{"compound": "amorphous SiO2 with 4.1 OH per nm²", "system": "reaction [C2H3O2]* + Hf(OiPr)4 → OiPr* + [C2H3O2]Hf(OiPr)3 (Hf(OiPr)4 = tetraisopropoxohafnium) at a full inhibitor layer of acetic acid (bound by AcOH + OH* → C2H3O2* + H2O; 3.4 per nm²), less one molecule per cell,, 1.45 nm² cell, gas at 10 Pa", "method": "transition-state theory on optB88-vdW//r²SCAN+rVV10", "remark": "not checked against measurements; an unconfirmed saddle; one patch of a glass that a learned potential made; the slab has a lower form; with estimated vibrations", "log10 of the forward rate constant from the adsorbed state (s⁻¹) at 250 °C": 4.0}